Simulation summary

Compound; Symmetry; Functional; Result
ScCu2In; P63/mmc; r2SCAN; "⟨q_Bader⟩(Sc) 1.49 e; ⟨q_Bader⟩(Cu) -0.63 e; ⟨q_Bader⟩(In) -0.24 e"
BaCu3Zn2; P6/mmm; r2SCAN; "⟨q_Bader⟩(Ba) 1.15 e; ⟨q_Bader⟩(Cu) -0.33 e; ⟨q_Bader⟩(Zn) -0.08 e"
Sr11Re4O24; I41/a; r2SCAN; "⟨q_Bader⟩(Sr) 1.63 e; ⟨q_Bader⟩(Re) 2.96 e; ⟨q_Bader⟩(O) -1.24 e"
RbCeP2S6; P21/c; r2SCAN+rVV10; "⟨q_Bader⟩(Rb) 0.84 e; ⟨q_Bader⟩(Ce) 1.94 e; ⟨q_Bader⟩(P) 1.39 e; ⟨q_Bader⟩(S) -0.93 e"